At the DFT (r2SCAN) level, LiC2HO2 in P-1 (+1.5% uniaxial strain along [100]) shows a maximum distance from Li to its first-shell neighbors of 1.992 Å and an average transverse strain of -0.314 %.